At the DFT (r2SCAN) level, a Zn atom (bonded to 4 O; 3.35 Å from the defect) at an O vacancy (charge +2; the missing O was bonded to 1 In and 3 Zn; nearest metals In at 2.3 Å, Zn at 2.4 Å, Zn at 2.5 Å, Zn at 2.7 Å and Zn at 3.3 Å) in indium zinc oxide (amorphous, 1 In per 2 Zn) (remark: not checked against measurements; a learned potential made the glass; without the cell's charged background, about 0.2 eV higher per unit of positive charge; with the core hole its sign may differ) shows an initial-state Zn 1s binding-energy shift (relative to its element's mean in the defect-free film) of 0.05 eV and an initial-state Zn 1s binding-energy shift (relative to the same atom without the defect) of -0.05 eV.
According to DFT (r2SCAN), a Zn atom (bonded to 4 O; 3.46 Å from the defect) at an O vacancy (charge +2; the missing O was bonded to 2 In and 1 Zn; nearest metals Zn at 2.1 Å, In at 2.4 Å, In at 2.4 Å, Zn at 3.0 Å and In at 3.3 Å) in amorphous In-Ga-Zn oxide (In:Ga:Zn = 5:1:6) (remark: not checked against measurements; a learned potential made the glass; includes a lasting rearrangement of the glass; without the cell's charged background, about 0.2 eV higher per unit of positive charge; with the core hole its sign may differ) has an initial-state Zn 1s binding-energy shift (relative to its element's mean in the defect-free film) of 0.01 eV and an initial-state Zn 1s binding-energy shift (relative to the same atom without the defect) of 0.13 eV.
At the DFT (r2SCAN) level, a Zn atom (bonded to 4 O; 3.58 Å from the defect) at an O vacancy (charge 0; the missing O was bonded to 1 In, 1 Ga and 2 Zn; nearest metals Ga at 1.7 Å, In at 1.9 Å, Zn at 2.4 Å, Zn at 2.9 Å and Zn at 2.9 Å) in amorphous multicomponent oxide with In, Ga and Zn cations in a mole ratio of 3:1:2 (remark: not checked against measurements; a learned potential made the glass; includes a lasting rearrangement of the glass; with the core hole its sign may differ) shows an initial-state Zn 1s binding-energy shift (relative to its element's mean in the defect-free film) of 0.43 eV and an initial-state Zn 1s binding-energy shift (relative to the same atom without the defect) of 0.41 eV.
According to DFT (r2SCAN), a Zn atom (neighbours O at 1.95, 1.95, 1.98 and 2.02 Å; nearest metal In at 2.97 Å; 3.88 Å from the defect) at interstitial H (charge +1; as a hydroxyl; nearest metals Zn at 2.3 Å, Zn at 2.6 Å, Zn at 2.6 Å, Zn at 2.7 Å and Ga at 2.8 Å) in amorphous-phase InGaZnO4 (remark: not checked against measurements; a learned potential made the glass; without the cell's charged background, about 0.2 eV higher per unit of positive charge; with the core hole its sign may differ) has an initial-state Zn 1s binding-energy shift (relative to its element's mean in the defect-free film) of 0.23 eV and an initial-state Zn 1s binding-energy shift (relative to the same atom without the defect) of -0.26 eV.
At the DFT (r2SCAN) level, a Zn atom (bonded to 4 O; to 5 O without the defect; 3.91 Å from the defect) at interstitial H (charge -1; as a hydroxyl; nearest metals Zn at 2.4 Å, Zn at 2.4 Å, In at 2.6 Å, Zn at 2.7 Å and Zn at 2.7 Å) in amorphous multicomponent oxide with In, Ga and Zn cations in a mole ratio of 1:3:6 (remark: not checked against measurements; a learned potential made the glass; metals trap two of the electrons, and in HSE06 such forms are almost never as stable as charge +1; without the cell's charged background, about 0.2 eV higher per unit of positive charge; with the core hole its sign may differ) shows an initial-state Zn 1s binding-energy shift (relative to its element's mean in the defect-free film) of 0.26 eV and an initial-state Zn 1s binding-energy shift (relative to the same atom without the defect) of 0.27 eV.
According to DFT (r2SCAN), a Zn atom (bonded to 4 O; 3.58 Å from the defect) at interstitial H (charge -1; as a hydroxyl; nearest metals Zn at 2.5 Å, In at 2.6 Å, In at 2.7 Å, Zn at 2.8 Å and In at 2.8 Å) in amorphous In-Zn oxide (In:Zn = 1:1) (remark: not checked against measurements; a learned potential made the glass; it may ionize in a larger cell; metals trap two of the electrons, and in HSE06 such forms are almost never as stable as charge +1; includes a lasting rearrangement of the glass; without the cell's charged background, about 0.2 eV higher per unit of positive charge; with the core hole its sign may differ) has an initial-state Zn 1s binding-energy shift (relative to its element's mean in the defect-free film) of -0.05 eV and an initial-state Zn 1s binding-energy shift (relative to the same atom without the defect) of 0.09 eV.
According to DFT (r2SCAN), a Zn atom (bonded to 4 O; to 5 O without the defect; 2.65 Å from the defect) at interstitial H (charge +1; as a hydroxyl; nearest metals Zn at 2.4 Å, Zn at 2.5 Å, Ga at 2.6 Å, Zn at 2.7 Å and In at 2.7 Å) in amorphous multicomponent oxide with In, Ga and Zn cations in a mole ratio of 1:3:2 (remark: not checked against measurements; a learned potential made the glass; without the cell's charged background, about 0.2 eV higher per unit of positive charge; with the core hole its sign may differ) has an initial-state Zn 1s binding-energy shift (relative to its element's mean in the defect-free film) of 0.15 eV and an initial-state Zn 1s binding-energy shift (relative to the same atom without the defect) of 0.21 eV.
At the DFT (r2SCAN) level, a Zn atom (bonded to 4 O; 3.66 Å from the defect) at an O vacancy (charge +2; the missing O was bonded to 2 In, 1 Ga and 1 Zn; nearest metals In at 2.2 Å, Ga at 2.3 Å, In at 2.3 Å, Zn at 2.9 Å and Zn at 3.4 Å) in amorphous multicomponent oxide with In, Ga and Zn cations in a mole ratio of 2:1:3 (remark: not checked against measurements; a learned potential made the glass; includes a lasting rearrangement of the glass; without the cell's charged background, about 0.2 eV higher per unit of positive charge; with the core hole its sign may differ) shows an initial-state Zn 1s binding-energy shift (relative to its element's mean in the defect-free film) of 0.10 eV and an initial-state Zn 1s binding-energy shift (relative to the same atom without the defect) of 0.05 eV.
At the DFT (r2SCAN) level, a Zn atom (bonded to 4 O; to 3 O without the defect; 2.40 Å from the defect) at interstitial H (charge -1; as a hydroxyl; nearest metals Zn at 2.4 Å, Zn at 2.4 Å, Zn at 2.6 Å, Zn at 2.6 Å and Zn at 3.3 Å) in gallium zinc oxide (amorphous, 1 Ga per 5 Zn) (remark: not checked against measurements; a learned potential made the glass; it may ionize in a larger cell; metals trap two of the electrons, and in HSE06 such forms are almost never as stable as charge +1; includes a lasting rearrangement of the glass; without the cell's charged background, about 0.2 eV higher per unit of positive charge; with the core hole its sign may differ) shows an initial-state Zn 1s binding-energy shift (relative to its element's mean in the defect-free film) of -0.42 eV and an initial-state Zn 1s binding-energy shift (relative to the same atom without the defect) of -0.96 eV.
According to DFT (r2SCAN), a Zn atom (bonded to 5 O; 3.58 Å from the defect) at an O vacancy (charge 0; the missing O was bonded to 2 In and 2 Zn; nearest metals Zn at 1.7 Å, In at 1.7 Å, In at 2.3 Å, Zn at 3.0 Å and Ga at 3.5 Å) in amorphous multicomponent oxide with In, Ga and Zn cations in a mole ratio of 1:1:2 (remark: not checked against measurements; a learned potential made the glass; the structure isn't a minimum in HSE06; with the core hole its sign may differ) has an initial-state Zn 1s binding-energy shift (relative to its element's mean in the defect-free film) of 0.17 eV and an initial-state Zn 1s binding-energy shift (relative to the same atom without the defect) of -0.01 eV.
According to DFT (r2SCAN), a Zn atom (with a share of the trapped electrons; neighbours O at 1.94, 1.98 and 2.21 Å; nearest metal In at 2.71 Å; 4.77 Å from the defect) at interstitial H (charge -1; as a hydroxyl; nearest metals In at 2.6 Å, Zn at 2.7 Å, In at 2.7 Å, In at 2.7 Å and In at 2.8 Å) in amorphous multicomponent oxide with In, Ga and Zn cations in a mole ratio of 2:1:2 (remark: not checked against measurements; a learned potential made the glass; it may ionize in a larger cell; metals trap two of the electrons, and in HSE06 such forms are almost never as stable as charge +1; includes a lasting rearrangement of the glass; without the cell's charged background, about 0.2 eV higher per unit of positive charge; with the core hole its sign may differ) has an initial-state Zn 1s binding-energy shift (relative to its element's mean in the defect-free film) of 0.36 eV and an initial-state Zn 1s binding-energy shift (relative to the same atom without the defect) of 0.53 eV.
At the DFT (r2SCAN) level, a Zn atom (bonded to 4 O; 3.27 Å from the defect) at an O vacancy holding one H (charge +1; as H on metal; the missing O was bonded to 1 In and 2 Ga; nearest metals In at 1.9 Å, Ga at 2.4 Å, Ga at 2.7 Å, Zn at 3.2 Å and Zn at 3.3 Å) in amorphous multicomponent oxide with In, Ga and Zn cations in a mole ratio of 2:1:1 (remark: not checked against measurements; a learned potential made the glass; without the cell's charged background, about 0.2 eV higher per unit of positive charge; with the core hole its sign may differ) shows an initial-state Zn 1s binding-energy shift (relative to its element's mean in the defect-free film) of 0.05 eV and an initial-state Zn 1s binding-energy shift (relative to the same atom without the defect) of -0.03 eV.
At the DFT (r2SCAN) level, a Zn atom (bonded to 4 O; 3.44 Å from the defect) at interstitial H (charge -1; as a hydroxyl; nearest metals In at 2.5 Å, In at 2.6 Å, In at 2.8 Å, In at 2.8 Å and Zn at 3.4 Å) in amorphous multicomponent oxide with In, Ga and Zn cations in a mole ratio of 10:1:1 (remark: not checked against measurements; a learned potential made the glass; it may ionize in a larger cell; metals trap two of the electrons, and in HSE06 such forms are almost never as stable as charge +1; without the cell's charged background, about 0.2 eV higher per unit of positive charge; with the core hole its sign may differ) shows an initial-state Zn 1s binding-energy shift (relative to its element's mean in the defect-free film) of 0.31 eV and an initial-state Zn 1s binding-energy shift (relative to the same atom without the defect) of 0.03 eV.
At the DFT (r2SCAN) level, a Zn atom (with a share of the trapped electrons; neighbours O at 2.01, 2.20 and 2.27 Å; nearest metal Zn at 2.49 Å; 2.59 Å from the defect) at interstitial H (charge -1; as a hydroxyl; nearest metals Zn at 2.5 Å, Ga at 2.6 Å, Zn at 2.6 Å, Zn at 2.6 Å and Zn at 2.6 Å) in gallium zinc oxide (amorphous, 1 Ga per 1 Zn) (remark: not checked against measurements; a learned potential made the glass; it may ionize in a larger cell; metals trap two of the electrons, and in HSE06 such forms are almost never as stable as charge +1; includes a lasting rearrangement of the glass; without the cell's charged background, about 0.2 eV higher per unit of positive charge; with the core hole its sign may differ) shows an initial-state Zn 1s binding-energy shift (relative to its element's mean in the defect-free film) of 0.45 eV and an initial-state Zn 1s binding-energy shift (relative to the same atom without the defect) of -0.03 eV.
At the DFT (r2SCAN) level, a Zn atom (bonded to 4 O; 2.44 Å from the defect) at interstitial H (charge -1; as a hydroxyl; nearest metals Ga at 2.4 Å, Zn at 2.4 Å, Ga at 2.6 Å, In at 2.8 Å and Zn at 2.9 Å) in amorphous multicomponent oxide with In, Ga and Zn cations in a mole ratio of 2:2:1 (remark: not checked against measurements; a learned potential made the glass; it may ionize in a larger cell; metals trap two of the electrons, and in HSE06 such forms are almost never as stable as charge +1; without the cell's charged background, about 0.2 eV higher per unit of positive charge; with the core hole its sign may differ) shows an initial-state Zn 1s binding-energy shift (relative to its element's mean in the defect-free film) of 0.34 eV and an initial-state Zn 1s binding-energy shift (relative to the same atom without the defect) of 0.45 eV.
At the DFT (r2SCAN) level, a Zn atom (bonded to 4 O; 3.23 Å from the defect) at an O vacancy holding one H (charge +1; as H on metal; the missing O was bonded to 1 In, 1 Ga and 1 Zn; nearest metals Ga at 1.8 Å, In at 2.1 Å, Zn at 2.4 Å, In at 3.2 Å and Zn at 3.3 Å) in amorphous multicomponent oxide with In, Ga and Zn cations in a mole ratio of 4:2:3 (remark: not checked against measurements; a learned potential made the glass; without the cell's charged background, about 0.2 eV higher per unit of positive charge; with the core hole its sign may differ) shows an initial-state Zn 1s binding-energy shift (relative to its element's mean in the defect-free film) of 0.24 eV and an initial-state Zn 1s binding-energy shift (relative to the same atom without the defect) of 0.07 eV.
At the DFT (r2SCAN) level, a Zn atom (bonded to 4 O; 3.66 Å from the defect) at an O vacancy (charge 0; the missing O was bonded to 4 Zn; nearest metals Zn at 1.5 Å, Zn at 1.8 Å, Zn at 1.9 Å, Zn at 3.2 Å and Zn at 3.3 Å) in amorphous multicomponent oxide with In, Ga and Zn cations in a mole ratio of 1:1:4 (remark: not checked against measurements; a learned potential made the glass; with the core hole its sign may differ) shows an initial-state Zn 1s binding-energy shift (relative to its element's mean in the defect-free film) of -0.13 eV and an initial-state Zn 1s binding-energy shift (relative to the same atom without the defect) of -0.08 eV.
At the DFT (r2SCAN) level, a Zn atom (bonded to 4 O; 2.80 Å from the defect) at interstitial H (charge +1; as a hydroxyl; nearest metals Ga at 2.4 Å, Ga at 2.7 Å, In at 2.7 Å, Zn at 2.8 Å and Ga at 2.9 Å) in amorphous multicomponent oxide with In, Ga and Zn cations in a mole ratio of 2:3:1 (remark: not checked against measurements; a learned potential made the glass; without the cell's charged background, about 0.2 eV higher per unit of positive charge; with the core hole its sign may differ) shows an initial-state Zn 1s binding-energy shift (relative to its element's mean in the defect-free film) of 0.02 eV and an initial-state Zn 1s binding-energy shift (relative to the same atom without the defect) of 0.10 eV.
At the DFT (r2SCAN) level, a Zn atom (bonded to 4 O; 2.88 Å from the defect) at interstitial H (charge -1; as H on metal; nearest metals Zn at 1.7 Å, Zn at 1.7 Å, Zn at 2.9 Å, In at 2.9 Å and Zn at 3.1 Å) in indium zinc oxide (amorphous, 1 In per 3 Zn) (remark: not checked against measurements; a learned potential made the glass; usually not the lowest form at this charge; without the cell's charged background, about 0.2 eV higher per unit of positive charge; with the core hole its sign may differ) shows an initial-state Zn 1s binding-energy shift (relative to its element's mean in the defect-free film) of -0.24 eV and an initial-state Zn 1s binding-energy shift (relative to the same atom without the defect) of -0.01 eV.
According to DFT (r2SCAN), a Zn atom (bonded to 5 O; to 4 O without the defect; 3.80 Å from the defect) at interstitial H (charge -1; as a hydroxyl; nearest metals In at 2.5 Å, In at 2.6 Å, In at 2.6 Å, In at 2.7 Å and Zn at 3.4 Å) in amorphous multicomponent oxide with In, Ga and Zn cations in a mole ratio of 5:1:3 (remark: not checked against measurements; a learned potential made the glass; it may ionize in a larger cell; metals trap two of the electrons, and in HSE06 such forms are almost never as stable as charge +1; includes a lasting rearrangement of the glass; without the cell's charged background, about 0.2 eV higher per unit of positive charge; with the core hole its sign may differ) has an initial-state Zn 1s binding-energy shift (relative to its element's mean in the defect-free film) of -0.38 eV and an initial-state Zn 1s binding-energy shift (relative to the same atom without the defect) of -0.47 eV.
At the DFT (r2SCAN) level, a Zn atom (bonded to 4 O; 2.28 Å from the defect) at interstitial H (charge -1; as a hydroxyl; nearest metals Zn at 2.3 Å, Zn at 2.4 Å, Zn at 2.4 Å, Zn at 2.5 Å and In at 2.8 Å) in indium zinc oxide (amorphous, 1 In per 5 Zn) (remark: not checked against measurements; a learned potential made the glass; it may ionize in a larger cell; metals trap two of the electrons, and in HSE06 such forms are almost never as stable as charge +1; without the cell's charged background, about 0.2 eV higher per unit of positive charge; with the core hole its sign may differ) shows an initial-state Zn 1s binding-energy shift (relative to its element's mean in the defect-free film) of 0.09 eV and an initial-state Zn 1s binding-energy shift (relative to the same atom without the defect) of 0.07 eV.